DFT results

1. amorphous Ta2O5 film with TiN(001) top and bottom electrodes and 5.2 × 10¹⁴ cm⁻² of extra oxygen, added O atom (bonded to 2 Ti at 1.82 to 1.95 Å and 1 Ta at 2.18 Å; 1.8 Å into the amorphous Ta2O5 from the electrode's outer plane) at interstitial O (1.8 Å into the amorphous Ta2O5 from the electrode's outer plane) in a stack: LAK ΔSCF on r2SCAN geometries (remark: atoms' shifts narrowly missed their lab check; one small model of the interface; includes a wider rearrangement of the stack; the shift's zero is unsure by a few tenths of an eV) core-level O 1s binding-energy shift (relative to the mean line 3 to 5.5 Å from the metal in the amorphous Ta2O5 without the defect) -0.59 eV
2. amorphous In-Ga-Zn-O (In:Ga:Zn = 1:4:1), O atom (of those within 4 Å) whose 1s level changes most at an O vacancy (charge +2): HSE06 ΔSCF on r2SCAN geometries (remark: not checked against measurements; a learned potential made the glass; without the cell's charged background, about 0.2 eV higher per unit of positive charge; most sites include a lasting rearrangement of the glass) core-level O 1s binding-energy shift (relative to its element's mean in the defect-free film, mean over the 3 sites where it's bonded to 2 In and 2 Ga) 0.30 eV, core-level O 1s binding-energy shift (relative to its element's mean in the defect-free film, mean over the 5 sites where it's bonded to 1 In and 2 Ga) -0.11 eV, core-level O 1s binding-energy shift (relative to its element's mean in the defect-free film, mean over the 3 sites where it's bonded to 1 In, 1 Ga and 1 Zn) -0.22 eV
3. clean h-La2O3(0001) surface, surface O atom (bonded to 4 La; 0.7 Å below the adsorbate-free surface's top heavy atom) beside intact adsorbed acetylacetone (enol), at a coverage of 0.83/nm²: HSE06 ΔSCF on r2SCAN+rVV10 geometries (remark: its lab check passed, but had no case like this; the substrate's O line converged slowly; at best metastable, as a reacted form is lower; a little less sure, as it converged slowly) core-level O 1s binding-energy shift (relative to the substrate's own line) -0.10 eV
4. amorphous SiO2 capped with amorphous Al2O3, O atom (bonded to 3 Al at 1.83 to 1.87 Å; 2.4 Å from the defect's centre; 4.7 Å into the amorphous Al2O3 from the interface) at an O vacancy (charge +2; 3.7 Å into the amorphous Al2O3 from the interface) in a stack: PBEsol ΔSCF on HSE06 geometries (remark: atoms' shifts narrowly missed their lab check; one small model of the interface; includes a wider rearrangement of the stack) core-level O 1s binding-energy shift (relative to the mean line inside the amorphous Al2O3 without the defect) 0.58 eV, initial-state part of the O 1s shift (relative to the mean line inside the amorphous Al2O3 without the defect) 0.78 eV, final-state (screening) part of the O 1s shift (relative to the mean line inside the amorphous Al2O3 without the defect) -0.20 eV
5. amorphous In-Ga-Zn oxide (In:Ga:Zn = 2:3:1), O atom (neighbours Ga at 1.84 Å (which has 4 O), Ga at 1.86 Å (4 O), In at 2.14 Å (5 O); 2.4 Å from the defect) at interstitial H (charge -1; as H on metal; nearest metals Ga at 1.9 Å, In at 1.9 Å, Ga at 3.0 Å, Ga at 3.2 Å and Ga at 3.3 Å): HSE06 ΔSCF on r2SCAN geometries (remark: not checked against measurements; a learned potential made the glass; usually not the lowest form at this charge; without the cell's charged background, about 0.2 eV higher per unit of positive charge) core-level O 1s binding-energy shift (relative to its element's mean in the defect-free film) -0.34 eV
6. Ga2O3 with an amorphous structure, O atom (neighbours Ga at 1.83 Å (which has 4 O), Ga at 1.94 Å (5 O), Ga at 2.09 Å (5 O); 1.63 Å from the defect) at an O vacancy (charge +2; the missing O was bonded to 3 Ga; nearest metals Ga at 1.9 Å, Ga at 1.9 Å, Ga at 2.0 Å, Ga at 3.1 Å and Ga at 3.2 Å): HSE06 ΔSCF on r2SCAN geometries (remark: not checked against measurements; a learned potential made the glass; without the cell's charged background, about 0.2 eV higher per unit of positive charge) core-level O 1s binding-energy shift (relative to its element's mean in the defect-free film) 0.45 eV
7. GeO2-on-germanium system with (001) substrate orientation, O atom (bonded to 2 Ge at 1.72 to 1.73 Å with an angle of 158°; 3.6 Å from the defect's centre; 2.9 Å into the amorphous GeO2 from the interface) at a Ge dangling bond (backed by two Ge and one O) with added F (charge 0; 0.1 Å into the Ge from the interface) in a stack: PBEsol ΔSCF on HSE06 geometries (remark: atoms' shifts narrowly missed their lab check; one small model of the interface) core-level O 1s binding-energy shift (relative to the same atom without the defect) -0.13 eV, initial-state part of the O 1s shift (relative to the same atom without the defect) -0.18 eV, final-state (screening) part of the O 1s shift (relative to the same atom without the defect) 0.05 eV
8. amorphous In-Ga mixed oxide with a molar In-to-Ga ratio of 2:1, O atom (of those within 4 Å) whose 1s level changes most at interstitial H (charge -1): r2SCAN ΔSCF (remark: not checked against measurements; a learned potential made the glass; without the cell's charged background, about 0.2 eV higher per unit of positive charge; some sites aren't minima in HSE06; some sites include a lasting rearrangement of the glass; most sites probably have a lower form) core-level O 1s binding-energy shift (relative to its element's mean in the defect-free film, mean over the 6 sites where it's bonded to 3 In and 1 Ga) -0.13 eV, core-level O 1s binding-energy shift (relative to its element's mean in the defect-free film, mean over the 4 sites where it's bonded to 4 In) -0.35 eV
9. amorphous In-Ga-Zn-O (In:Ga:Zn = 3:2:1), O atom (of a hydroxyl; neighbours Ga at 1.96 Å (which has 4 O), In at 2.17 Å (6 O); H at 0.973 Å; 0.97 Å from the defect) at interstitial H (charge -1; as a hydroxyl; nearest metals Ga at 2.5 Å, In at 2.6 Å, Zn at 2.6 Å, Zn at 3.0 Å and In at 3.1 Å): HSE06 ΔSCF on r2SCAN geometries (remark: a learned potential made the glass; it may ionize in a larger cell; metals trap two of the electrons, and in HSE06 such forms are almost never as stable as charge +1; includes a lasting rearrangement of the glass; without the cell's charged background, about 0.2 eV higher per unit of positive charge) core-level O 1s binding-energy shift (relative to its element's mean in the defect-free film) 1.83 eV
10. fully NH-covered TiN(111), with NH on the N sites that continue the bulk lattice, O atom (bonded to 2 O, and to Ti of the surface) of intact adsorbed O3, at a coverage of 1.08/nm²: PBEsol ΔSCF on r2SCAN+rVV10 geometries (remark: not checked against measurements; an idealized termination; at best metastable, as a reacted form is lower; a bond of the surface opens) core-level O 1s binding-energy shift (relative to O bonded to 2 O in gaseous O3, after adding the adsorbate-free surface's work function) -10.59 eV
11. amorphous In-Zn mixed oxide with a molar In-to-Zn ratio of 1:5, O atom (neighbours In at 2.01 Å (which has 4 O), Zn at 2.01 Å (4 O), Zn at 2.12 Å (4 O), Zn at 2.27 Å (4 O); 2.29 Å from the defect) at an O vacancy (charge 0; the missing O was bonded to 1 In and 3 Zn; nearest metals Zn at 1.7 Å, Zn at 1.9 Å, Zn at 2.0 Å, In at 2.6 Å and Zn at 3.1 Å): LAK ΔSCF on r2SCAN geometries (remark: not checked against measurements; a learned potential made the glass; it may ionize in a larger cell) core-level O 1s binding-energy shift (relative to its element's mean in the defect-free film) -0.39 eV
12. (100)-oriented orthorhombic Hf0.5Zr0.5O2 on amorphous SiO2, O atom (bonded to 1 Al at 1.74 Å and 1 Zr at 1.89 Å with an angle of 126°; bonded to the added Al; 0.5 Å into the orthorhombic Hf0.5Zr0.5O2 from the interface) at an O vacancy with 2 Al in place of Hf and Zr beside it (charge -2; 1.0 Å into the orthorhombic Hf0.5Zr0.5O2 from the interface) in a stack: HSE06 ΔSCF (remark: atoms' shifts narrowly missed their lab check; one small model of the interface; the alloy is an ordered stand-in) core-level O 1s binding-energy shift (relative to the same atom without the defect) -0.64 eV
13. amorphous In-Ga-Zn-O (In:Ga:Zn = 3:1:2), O atom (of a hydroxyl; neighbours Ga at 1.92 Å (which has 4 O), In at 2.24 Å (5 O), In at 2.27 Å (6 O); H at 1.041 Å; 1.04 Å from the defect) at interstitial H (charge -1; as a hydroxyl; nearest metals Ga at 2.3 Å, Zn at 2.5 Å, In at 2.6 Å, In at 2.8 Å and Zn at 2.8 Å): r2SCAN ΔSCF (remark: a learned potential made the glass; it may ionize in a larger cell; metals trap two of the electrons, and in HSE06 such forms are almost never as stable as charge +1; without the cell's charged background, about 0.2 eV higher per unit of positive charge) core-level O 1s binding-energy shift (relative to its element's mean in the defect-free film) 1.06 eV
14. monoclinic HfO2(-111) hydroxylated to 2.3 bridged and 2.3 terminal OH groups/nm², O atom (bonded to S; accepting an H bond from O) of intact adsorbed SOCl2, at a coverage of 0.76/nm²: HSE06 ΔSCF on r2SCAN+rVV10 geometries (remark: not checked against measurements; partly dissociated, with a bond stretched by over 18%; at best metastable, as a reacted form is lower) core-level O 1s binding-energy shift (relative to O bonded to S in gaseous SOCl2) -2.29 eV
15. amorphous In-Ga-Zn-O (In:Ga:Zn = 2:1:2), O atom (neighbours Ga at 1.83 Å (which has 4 O), Zn at 1.91 Å (4 O), Zn at 1.97 Å (4 O); 3.27 Å from the defect) at an O vacancy holding one H (charge +1; as H on metal; the missing O was bonded to 1 In, 1 Ga and 1 Zn; nearest metals Ga at 1.7 Å, In at 2.3 Å, Zn at 2.4 Å, In at 3.3 Å and Zn at 3.3 Å): r2SCAN ΔSCF (remark: not checked against measurements; a learned potential made the glass; without the cell's charged background, about 0.2 eV higher per unit of positive charge) core-level O 1s binding-energy shift (relative to its element's mean in the defect-free film) -0.09 eV
16. TaN(100) (cubic, clean, distorted), O atom (bonded to C and Si, and to Ta of the surface; O-C 1.43 Å, O-Si 1.84 Å, O-surface Ta 2.21 Å; one of 2 alike) of intact adsorbed Si(OEt)4, at a coverage of 0.65/nm²: RPBE ΔSCF on r2SCAN+rVV10 geometries (remark: not checked against measurements; the thin slab distorts; the surface is metastable, as it has a lower form; the slab is probably too thin, so it may be 0.4 eV off; the hole is probably overscreened in this small cell) core-level O 1s binding-energy shift (relative to O bonded to C and Si in gaseous Si(OEt)4, after adding the adsorbate-free surface's work function) -1.34 eV
17. amorphous In-Ga-Zn-O (In:Ga:Zn = 1:2:1), O atom (neighbours Ga at 1.79 Å (which has 4 O), Zn at 1.94 Å (4 O), Ga at 2.00 Å (4 O); 2.64 Å from the defect) at interstitial H (charge -1; as H on metal; nearest metals Ga at 1.6 Å, Ga at 2.7 Å, Zn at 2.7 Å, Zn at 3.0 Å and Zn at 3.3 Å): HSE06 ΔSCF on r2SCAN geometries (remark: not checked against measurements; a learned potential made the glass; usually not the lowest form at this charge; without the cell's charged background, about 0.2 eV higher per unit of positive charge) core-level O 1s binding-energy shift (relative to its element's mean in the defect-free film) -0.06 eV
18. pristine am-Al2O3 surface, O atom (bonded to H and C, and to Al of the surface) of intact adsorbed EtOH, at a coverage of 0.90/nm²: PBEsol ΔSCF on r2SCAN+rVV10 geometries (remark: not checked against measurements; one small patch, and a learned potential made the glass; at best metastable, as a reacted form is lower) core-level O 1s binding-energy shift (relative to O bonded to H and C in gaseous EtOH) 1.64 eV
19. h-BN (P63/mmc), O on N's site next to Si on B's site, at the measured lattice, charge 0, atom: O with 2 B at 1.44 Å and 1 Si at 1.91 Å, part of the defect: PBEsol ΔSCF on r2SCAN geometries (remark: such values missed their lab check) core-level O 1s binding-energy shift (relative to O on N's site at charge +1) -2.59 eV
20. clean monoclinic ZrO2(-111) slab, O atom (bonded to C, and to Zr of the surface) of intact adsorbed CF3COOH, at a coverage of 0.75/nm²: PBEsol ΔSCF on r2SCAN+rVV10 geometries (remark: not checked against measurements; at best metastable, as a reacted form is lower; a bond of the surface opens) core-level O 1s binding-energy shift (relative to O bonded to C in gaseous CF3COOH) -2.93 eV
21. amorphous In-Ga-Zn oxide (In:Ga:Zn = 10:1:1), O atom (neighbours In at 2.09 Å (which has 4 O), In at 2.11 Å (6 O), In at 2.14 Å (5 O); 2.74 Å from the defect) at interstitial H (charge -1; as H on metal; nearest metals In at 1.7 Å, In at 2.0 Å, In at 3.1 Å, In at 3.5 Å and Ga at 3.7 Å): r2SCAN ΔSCF (remark: not checked against measurements; a learned potential made the glass; usually not the lowest form at this charge; without the cell's charged background, about 0.2 eV higher per unit of positive charge) core-level O 1s binding-energy shift (relative to its element's mean in the defect-free film) -0.36 eV
22. SiO2/4H-SiC structure (polar faces) after nitridation, O atom (bonded to 2 Si at 1.63 Å with an angle of 122°; 4.3 Å from the defect's centre; 3.1 Å into the amorphous SiO2 from the interface at the Si face (0001) of 4H-SiC) at an O vacancy (charge 0; 5.4 Å into the amorphous SiO2 from the interface at the C face (000-1) of 4H-SiC) in a stack: HSE06 ΔSCF (remark: atoms' shifts narrowly missed their lab check; one small model of the interface) core-level O 1s binding-energy shift (relative to the same atom without the defect) -0.06 eV
23. SiO2 on Si(001), O atom (bonded to 2 Si at 1.62 Å with an angle of 132°; 3.2 Å from the defect's centre; 3.0 Å into the amorphous SiO2 from the interface) at a Si dangling bond (backed by three Si, a model of the Pb1 centre) with added CH3 (charge 0; 0.5 Å into the amorphous SiO2 from the interface) in a stack: PBEsol ΔSCF on HSE06 geometries (remark: atoms' shifts narrowly missed their lab check; one small model of the interface) core-level O 1s binding-energy shift (relative to the same atom without the defect) -0.01 eV, initial-state part of the O 1s shift (relative to the same atom without the defect) 0.04 eV, final-state (screening) part of the O 1s shift (relative to the same atom without the defect) -0.05 eV
24. amorphous In-Ga-Zn-O (In:Ga:Zn = 1:3:2), O atom (neighbours Ga at 1.81 Å (which has 4 O), Ga at 1.82 Å (4 O); 3.42 Å from the defect) at an O vacancy with one H 2.1 Å away (charge -1; as H on metal; the missing O was bonded to 1 In, 1 Ga and 1 Zn; the metals nearest to the vacant site are Zn at 1.5 Å, Ga at 1.6 Å, In at 2.4 Å, Ga at 3.1 Å and Zn at 3.3 Å): r2SCAN ΔSCF (remark: not checked against measurements; a learned potential made the glass; the structure isn't a minimum in HSE06; metals trap two of the electrons, and in HSE06 such forms are almost never as stable as charge +1; without the cell's charged background, about 0.2 eV higher per unit of positive charge) core-level O 1s binding-energy shift (relative to its element's mean in the defect-free film) -0.66 eV